With ωB97X-D3(BJ), we obtain for the association complex formed by ScBr3 and Ga(CH3)3 in the gas phase before they exchange ligands to yield Sc(CH3)Br2 and Ga(CH3)2Br (multiplicity = 1) an interatomic distance R(Sc-Br) for the bond cleaved during the reaction of 2.43 Å, a Sc-Br Mayer bond order (bond broken by the reaction) of 1.07, an interatomic distance R(Ga-C) for the bond cleaved during the reaction of 2.02 Å, a Ga-C Mayer bond order (bond broken by the reaction) of 0.86, a Sc–C separation for the bond created by the reaction of 2.41 Å and a bond order (Mayer) of the Sc–C bond formed on going from reactants to products of 0.48.